## L12 Pt3In, +0.75% uniaxial deformation along [111]
PET-OMAD-S (machine-learned potential) results
energy relative to the unstrained cell: 0.560 meV/atom
uniaxial stress, positive in tension: 1.545 GPa

## NaCuS (F-43m)
HSE results
computed band gap: 1.6 eV

## K3SbS2Se2 (Fmm2)
GGA-PBEsol results
static dielectric constant: 8

## NiSi2 (Fm-3m), +2.4% biaxial strain in the (111) plane
GGA-PBEsol results
resistivity times mean free path, ρλ (in the basal plane): 11.23 10⁻¹⁶ Ω m²
resistivity times mean free path, ρλ (along c): 14.07 10⁻¹⁶ Ω m²
energy relative to the unstrained cell: 12.17 meV/atom
mean in-plane stress, positive in tension: 6.207 GPa

## MgZn3O4 (R-3m)
GGA-PBEsol results
remark: without LO-TO splitting
highest zone-center phonon: 577 cm⁻¹

## Co2GaAl (Fm-3m)
LDA results
volume: 11 Å³ per atom

## LaInZnSn (Pmmm)
r²SCAN results
volume: 25 Å³ per atom

## B2 ScRu (Pm-3m)
GGA-PBEsol results
density of states within about 0.4 eV of the Fermi level: 0.922 states/eV per atom
shear modulus (Hill average): 58.80 GPa
Young's modulus (Hill average): 156.9 GPa
elastic constant C11: 262.9 GPa
elastic constant C12: 104.5 GPa
elastic constant C44: 48.10 GPa
experimental value: Young's modulus = 155 GPa (B2)

## wurtzite gallium nitride
HSE results
computed band gap: 3.2 eV
experimental value: band gap = 3.39 eV (2H, direct)

## YSeO3F (P2_1/m)
GGA-PBEsol results
formation energy: -2.5 eV per atom

## Y3Zn2CdIn6 (C2/m), +2% uniaxial deformation along [010]
r²SCAN results
remark: without LO-TO splitting
highest zone-center phonon: 186 cm⁻¹

## SrV2PdS8 (P-3)
HSE results
computed smallest direct gap: 1.312 eV
hole mass (harmonic mean over directions): 0.938 m_e